At the r2SCAN level, an unsupported 0.77-nm-thick nanosheet with (0001) faces, made of Al₃Ir (P6₃/mmc) (6 atomic planes thick, aluminum outermost on each side, initially 1.32 Å from the aluminum–iridium plane beneath) (remark: this method missed its lab check on elements' work functions; magnetic here, unlike the bulk, perhaps spuriously) shows a work function of 3.76 eV. According to DD-PBE0 on HSE06 geometries, the gallium–manganese complex (Ga_Si–Mnᵢ) in c-silicon (charge 0, spin 2, about Cs symmetry, nucleus: Si with 4 Si at 2.33 to 2.36 Å, 4.82 Å from the atom with the most spin, mean of 2 alike) (remark: the isotropic part lacks core polarization) has a Fermi-contact hyperfine coupling a for silicon-29 of -5.17 MHz and a ²⁹Si dipolar hyperfine coupling T (A∥ = a_iso + 2T) of -0.98 MHz. According to PBEsol, wurtzite-structure Zn₀.₆₇Mg₀.₃₃O with 4.17% cation-site occupancy by germanium and 4.17% charge-compensating metal-site vacancies (zero stress, single Zn₂₈Mg₁₆Ge₂O₄₈ SQS, monodomain state) (remark: not checked against measurements) has an elastic stiffness coefficient c11 (Voigt notation) of 175 GPa, an elastic stiffness coefficient c12 (Voigt notation) of 100 GPa, an elastic stiffness coefficient c13 (Voigt notation) of 84 GPa, an elastic stiffness coefficient c33 (Voigt notation) of 149 GPa and an elastic stiffness coefficient c44 (Voigt notation) of 39 GPa. According to r2SCAN, an O atom (bonded to 1 In and 2 Ga at 1.85 to 2.08 Å) in In-Ga-O in the amorphous phase (In:Ga at. ratio 1:1) (defect-free, melt-quenched sample 5) (remark: such values missed their lab check; a learned potential made the glass) has a ¹⁷O quadrupolar coupling constant C_Q of 3.96 MHz and a quadrupolar asymmetry parameter η_Q of 0.70. According to HSE06, the magnesium–vacancy complex (Mg_Al–V_O) in rhombohedral perovskite LAO (most stable configuration of each charge state) (remark: rough, as the host's stress is far from linear; not checked against measurements) has a lowest principal elastic dipole moment at charge -1 and E_F = E_v (positive sign: defect expands the lattice) of 2.1 eV, a P_2 (principal elastic dipole components ordered P_1 ≤ P_2 ≤ P_3, positive = expansive), q = -1, E_F = E_VBM of 8.3 eV and a maximum eigenvalue of the elastic dipole tensor P_ij for q = -1 and E_F = E_VBM (positive = expansive) of 8.7 eV. At the HISS + one-dimensional multiphonon theory with HSE06 coupling level, substitutional gold on the zirconium site (Au_Zr) in monoclinic zirconium dioxide (P2₁/c) (net magnetization 1 μB (q = -2), 0 μB (q = -3), metastable geometry for q = -2) (remark: it has rearranged away from the named sites; one vibration describes it poorly; the host also self-traps holes; other routes probably dominate; depends on where the coupling is taken; such values missed their lab check badly, and real capture can be far faster) shows a σ_p (direct multiphonon, 300 K, q = -3) of 1.2e-21 cm². According to r2SCAN, a Ga atom (bonded to 5 O; 3.46 Å from the defect) at an O vacancy (charge 0; the missing O was bonded to 4 Zn; nearest metals Zn at 1.6 Å, Zn at 1.8 Å, Zn at 1.9 Å, Zn at 2.6 Å and Ga at 3.5 Å) in amorphous indium gallium zinc oxide with an atomic ratio of In:Ga:Zn = 1:3:6 (remark: such values missed their lab check; a learned potential made the glass) has a ⁷¹Ga QCC (C_Q) of -7.3 MHz and a quadrupolar asymmetry parameter η_Q of 0.80. At the LAK on r²SCAN geometries level, an O atom (bonded to 4 Zn; 3.24 Å from the defect) at an O vacancy (charge 0; the missing O was bonded to 2 In and 1 Zn; nearest metals In at 1.7 Å, In at 2.2 Å, Zn at 2.4 Å, In at 3.0 Å and In at 3.1 Å) in amorphous indium gallium zinc oxide with an atomic ratio of In:Ga:Zn = 2:1:3 (remark: such values missed their lab check; a learned potential made the glass) shows a ¹⁷O quadrupolar coupling constant C_Q of 2.74 MHz. At the PBEsol on r²SCAN geometries level, Zr migration by the vacancy mechanism in Mo3Si (Pm-3n) (on Mo's site, paired with a vacancy of Mo, rich limits set by the pure elements or spontaneous vacancies, ignoring other compounds) (remark: the same calculation in r2SCAN missed its lab check; diffusion in real samples may be far faster) shows an activation energy for diffusion including vacancy formation in the molybdenum-rich limit of 5.36 eV and an activation energy for diffusion including vacancy formation in the silicon-rich limit of 4.87 eV. According to r2SCAN, an O atom (bonded to 2 In and 2 Zn; 3.92 Å from the defect) at interstitial H (charge -1; as H on metal; nearest metals Zn at 1.7 Å, Zn at 1.8 Å, In at 2.9 Å, Zn at 3.0 Å and Zn at 3.2 Å) in In-Zn-O in the amorphous phase (In:Zn at. ratio 1:2) (remark: not checked against measurements; a learned potential made the glass; usually not the lowest form at this charge; without the cell's charged background, about 0.2 eV higher per unit of positive charge; with the core hole its sign may differ) has an O 1s binding energy shift in the initial-state approximation, relative to the O mean in the pristine film of -0.17 eV and a change in the atom's initial-state O 1s binding energy on introducing the defect of -0.14 eV. At the harmonic transition-state theory on rev-vdW-DF2 level, the elementary reaction TiI₄(ads) + SiI₃(ads) → TiI₃(ads) + SiI₄(ads) on the Si-terminated (021) surface of C49-TiSi₂ in the a < c < b setting (remark: this method missed its lab check on barriers; the surface itself rearranges; an adsorbate has partly split; close to its periodic image, so may depend on the cell's size; further bonds break past the saddle) shows a lg(k_f/s⁻¹) at 200 °C, site-normalised, unit coverages of 0.0, a lg(k_f/s⁻¹) at 300 °C, site-normalised, unit coverages of 2.5 and a lg(k_f/s⁻¹) at 400 °C, site-normalised, unit coverages of 4.2. At the PBEsol on r²SCAN geometries level, gallium diffusion by exchange with a vacancy in Ni₂Al₃ (P3̄m1) (substituting for Ni, as a complex with a vacant Ni site) (remark: the same calculation in r2SCAN missed its lab check; the whole cell distorts, so it may depend on the cell's size; an upper bound) shows an activation energy for diffusion with a frozen-in vacancy concentration of 2.56 eV. According to PBEsol on HSE06 geometries, In on Sn's site next to Sb on Sn's site in rutile SnO2 (P42/mnm) (charge +1, spin 1/2, about Cs symmetry, nucleus: Sn with 6 O at 2.01 to 2.17 Å, 2.17 Å from the atom with the most spin) has a Voronoi spin population of the atom of -0.005 electrons. At the r2SCAN level, an O atom (bonded to 1 In and 2 Ga at 1.81 to 2.13 Å) in In-Ga-O in the amorphous phase (In:Ga at. ratio 1:5) (defect-free, melt-quenched sample 8) (remark: such values missed their lab check; a learned potential made the glass) shows a ¹⁷O quadrupolar coupling constant C_Q of 7.27 MHz and a quadrupolar asymmetry parameter η_Q of 0.09. At the PBEsol level, Fe in the symmetric tilt Σ3(112)/[11̄0] GB of fcc Cu (0.63 nm² per solute atom) (remark: only its sign in r2SCAN was checked against measurements) shows a change in ideal work of separation per segregant atom, Rice-Wang thermodynamic model, segregant at its most favourable site on either fracture surface (negative if embrittling) of -0.02 eV. At the HISS level, an oxygen interstitial (Oᵢ) in A-lanthana (total magnetic moment 1 μB for q = +1 and 0 μB for q = 0) (remark: one charge is never the lowest (negative U); the host itself traps this carrier about as well; this method missed its lab check) shows a (+1/0) level relative to the valence band maximum of 0.93 eV and a donor ionization energy (+1/0) of 4.96 eV. According to r2SCAN, a Ga atom (bonded to 4 O at 1.83 to 1.91 Å) in Ga-Zn-O in the amorphous phase (Ga:Zn at. ratio 2:1) (defect-free, melt-quenched sample 3) (remark: such values missed their lab check; a learned potential made the glass; the sign means little, as η is near 1) has a ⁷¹Ga QCC (C_Q) of -15.1 MHz and a quadrupolar asymmetry parameter η_Q of 0.97. According to HSE06, the boron–vacancy complex (B_Si–V_O) in hafnon (hafnium orthosilicate) (charge +2, spin 1/2, about Cs symmetry, nucleus: O with 1 B at 1.34 Å and 2 Hf at 2.19 to 2.31 Å, 2.39 Å from the atom with the most spin, mean of 2 alike) has a p-orbital spin population in the atom's PAW sphere of 0.058 electrons. At the r2SCAN level, a Ga atom (neighbours O at 1.92, 1.93, 2.01 and 2.09 Å; H at 1.55 Å; nearest metal Ga at 2.87 Å; 1.55 Å from the defect) at interstitial H (charge -1; as H on metal; nearest metals Ga at 1.6 Å, Ga at 2.3 Å, Ga at 2.6 Å, Ga at 3.0 Å and Ga at 3.2 Å) in Ga-Zn-O in the amorphous phase (Ga:Zn at. ratio 5:1) (remark: not checked against measurements; a learned potential made the glass; usually not the lowest form at this charge; without the cell's charged background, about 0.2 eV higher per unit of positive charge; with the core hole its sign may differ) shows a Ga 1s binding energy shift in the initial-state approximation, relative to the Ga mean in the pristine film of -0.27 eV and a change in the atom's initial-state Ga 1s binding energy on introducing the defect of -0.50 eV. According to r2SCAN, Si on In's site next to interstitial H in CuAu-I ordered InGaAs2 (P-4m2) (In and Ga in alternate (001) planes (the real alloy is mostly random), charge 0, atom: As with 1 Si at 2.39 Å, 2 Ga at 2.51 to 2.52 Å and 1 In at 2.65 Å, 2.4 Å from the defect) has a ground-state Bader charge of As of -0.76 e and a Bader charge difference Δq of As (defective minus pristine crystal) of -0.07 e. According to r²SCAN+rVV10, La:ZrO₂ in the antipolar Pbca phase, 6.25 cation% La, with compensating V_O on 1.56% of O sites (in-plane lattice fixed to the polar phase's (001) plane at +1% biaxial strain, most stable orientation of this phase, one Zr₃₀La₂O₆₃ special quasirandom structure) has a unit-cell volume per cation site of 34.57 Å3 and a σ_in-plane, mean (+ tensile, − compressive) of 2.7 GPa. At the PBEsol on HSE06 geometries level, Hf on Al's site next to Y on Al's site in alpha-Al2O3 (R-3c) (charge 0, spin 1/2, about C3 symmetry, nucleus: O with 3 Al at 1.81 to 1.96 Å and 1 Y at 2.09 Å, 4.05 Å from the atom with the most spin, mean of 3 alike) shows an isotropic hyperfine parameter a for ¹⁷O of -1.06 MHz, a uniaxial hyperfine constant b of the oxygen-17 nucleus (A∥ = a + 2b) of -1.01 MHz, an e²qQ/h for ¹⁷O of 3.22 MHz and a Voronoi spin population of the atom of 0.009 electrons. According to HISS, an intact Si–O bond near the interface between SiO₂ and Si(001) (0.7 Å into the amorphous SiO2 from interface 1, total charge 0, reaction: Si-O + NH3 → Si-NH2 + H-O) (remark: one path at one site in one model; the bonds that change differ from those named; not checked against measurements) has an energy of the initial state with respect to the neutral site plus free NH₃ of -0.32 eV, an E_TS − E(site⁰) − E(NH₃, gas) of 2.22 eV and an energy change from the isolated neutral site and gaseous NH₃ to the final state of 1.53 eV. According to ωB97M-V/C-PCM//B3LYP-D4, HF₂⁻ cleavage of Si-C in SiF₃-CF₃(aq), a cluster model of a low-κ film as made or after plasma (explicit solvation by 3 further H2O, 1 mol dm⁻³ etchant, by an associative mechanism) (remark: this method missed its lab check; the change with temperature is unreliable) has a decadic logarithm of the Eyring–Polanyi rate per bond in s⁻¹ at 80 °C with etchant at 1 mol dm⁻³ of -3.0.